First-principles data

## rhombohedral In2Mg3Se6 (R3)
r²SCAN+rVV10 results
averaged Mg self-IFC: 101 N/m
averaged In self-IFC: 140 N/m
averaged Se self-IFC: 114 N/m

## rhombohedral LiNO3 (R-3c)
r2SCAN results
averaged Li self-IFC: 40 N/m
averaged N self-IFC: 970 N/m
averaged O self-IFC: 392 N/m

## LaAcO2Te (I4mm)
r2SCAN results
averaged La self-IFC: 167 N/m
averaged Ac self-IFC: 182 N/m
averaged O self-IFC: 127 N/m
averaged Te self-IFC: 55 N/m

## orthorhombic Cr2Te2BrCl (Pmm2)
r²SCAN+rVV10 results
averaged Cr self-IFC: 140 N/m
averaged Te self-IFC: 115 N/m
averaged Br self-IFC: 74 N/m
averaged Cl self-IFC: 71 N/m

## tetragonal Co2YB2 (I4/mmm)
r2SCAN results
averaged Y self-IFC: 127 N/m
averaged Co self-IFC: 300 N/m
averaged B self-IFC: 187 N/m

## trigonal Al2Mg2Se4S (P-3m1)
r²SCAN+rVV10 results
averaged Mg self-IFC: 80 N/m
averaged Al self-IFC: 174 N/m
averaged Se self-IFC: 132 N/m
averaged S self-IFC: 85 N/m

## CoPtF6 (P-31c)
r²SCAN+U results
averaged Co self-IFC: 188 N/m
averaged Pt self-IFC: 816 N/m
averaged F self-IFC: 162 N/m

## monoclinic MnPS4 (C2/m)
r²SCAN+rVV10 results
averaged Mn self-IFC: 247 N/m
averaged P self-IFC: 176 N/m
averaged S self-IFC: 147 N/m

## monoclinic Cd2HgTe3 (Cc)
r²SCAN+rVV10 results
averaged Hg self-IFC: 62 N/m
averaged Cd self-IFC: 76 N/m
averaged Te self-IFC: 105 N/m

## orthorhombic SnZnAsP (I2_12_12_1)
r2SCAN results
averaged Zn self-IFC: 103 N/m
averaged Sn self-IFC: 177 N/m
averaged As self-IFC: 161 N/m
averaged P self-IFC: 164 N/m

## orthorhombic Nb2Ba2O7 (Cmc2_1)
r2SCAN results
averaged Ba self-IFC: 115 N/m
averaged Nb self-IFC: 520 N/m
averaged O self-IFC: 193 N/m

## orthorhombic ordered Hg0.5Zn0.5Se (Pmn2_1)
r²SCAN+rVV10 results
averaged Hg self-IFC: 75 N/m
averaged Zn self-IFC: 91 N/m
averaged Se self-IFC: 124 N/m

## triclinic Al2ZnTeSe3 (P1)
r²SCAN+rVV10 results
averaged Zn self-IFC: 92 N/m
averaged Al self-IFC: 165 N/m
averaged Te self-IFC: 132 N/m
averaged Se self-IFC: 133 N/m

## rhombohedral K2Mn3H4P4O12 (R-3m)
r²SCAN+U results
averaged K self-IFC: 43 N/m
averaged Mn self-IFC: 135 N/m
averaged H self-IFC: 159 N/m
averaged P self-IFC: 971 N/m
averaged O self-IFC: 321 N/m

## monoclinic Ga4MnMgSe8 (C2)
r²SCAN+rVV10 results
averaged Mg self-IFC: 100 N/m
averaged Mn self-IFC: 103 N/m
averaged Ga self-IFC: 159 N/m
averaged Se self-IFC: 130 N/m

## CuAl (C2/m)
r2SCAN results
averaged Cu self-IFC: 85 N/m
averaged Al self-IFC: 126 N/m

## rhombohedral RhGaF6 (R-3)
r2SCAN results
averaged Ga self-IFC: 341 N/m
averaged Rh self-IFC: 578 N/m
averaged F self-IFC: 166 N/m

## tetragonal TiZrAs (I4/mmm)
r2SCAN results
averaged Zr self-IFC: 165 N/m
averaged Ti self-IFC: 176 N/m
averaged As self-IFC: 182 N/m

## monoclinic CsOH·3H2O (P2_1/c)
r²SCAN+rVV10 results
averaged Cs self-IFC: 27 N/m
averaged O self-IFC: 447 N/m
averaged H self-IFC: 232 N/m

## SmZnPO (R-3m)
r2SCAN results
averaged Sm self-IFC: 188 N/m
averaged Zn self-IFC: 95 N/m
averaged P self-IFC: 154 N/m
averaged O self-IFC: 147 N/m

## orthorhombic AlInBa2Se5 (Cmc2_1)
r²SCAN+rVV10 results
averaged Ba self-IFC: 74 N/m
averaged In self-IFC: 99 N/m
averaged Al self-IFC: 155 N/m
averaged Se self-IFC: 94 N/m

## 2H-MoS2
r²SCAN+rVV10 results
averaged Mo self-IFC: 419 N/m
averaged S self-IFC: 210 N/m

## Pb2InI5 (I4/mcm)
r²SCAN+rVV10 results
averaged Pb self-IFC: 38 N/m
averaged In self-IFC: 6 N/m
averaged I self-IFC: 40 N/m

## TaO(PO4) (P4/n)
r2SCAN results
averaged Ta self-IFC: 603 N/m
averaged P self-IFC: 1006 N/m
averaged O self-IFC: 355 N/m

## triclinic TiFeO3 (P1)
r²SCAN+U results
averaged Fe self-IFC: 147 N/m
averaged Ti self-IFC: 367 N/m
averaged O self-IFC: 199 N/m

## rhombohedral BiAsTeSe2 (R3m)
r²SCAN+rVV10 results
averaged Bi self-IFC: 91 N/m
averaged As self-IFC: 69 N/m
averaged Te self-IFC: 82 N/m
averaged Se self-IFC: 73 N/m

## monoclinic SrFe3O13P3 (P2_1/m)
r²SCAN+U results
averaged Sr self-IFC: 116 N/m
averaged Fe self-IFC: 262 N/m
averaged P self-IFC: 995 N/m
averaged O self-IFC: 333 N/m

## orthorhombic NpAgCsS3 (Cmcm)
r²SCAN+rVV10 results
averaged Cs self-IFC: 31 N/m
averaged Ag self-IFC: 84 N/m
averaged Np self-IFC: 189 N/m
averaged S self-IFC: 102 N/m

## orthorhombic Ag2SO4 (Fddd)
r2SCAN results
averaged Ag self-IFC: 55 N/m
averaged S self-IFC: 1114 N/m
averaged O self-IFC: 324 N/m

## hexagonal BiCa3N (P6_3/mmc)
r²SCAN+rVV10 results
averaged Ca self-IFC: 101 N/m
averaged Bi self-IFC: 54 N/m
averaged N self-IFC: 158 N/m

## cubic Al12W (Im-3)
r2SCAN results
averaged W self-IFC: 287 N/m
averaged Al self-IFC: 100 N/m

## HfTiO4 (P1)
r2SCAN results
averaged Hf self-IFC: 358 N/m
averaged Ti self-IFC: 335 N/m
averaged O self-IFC: 217 N/m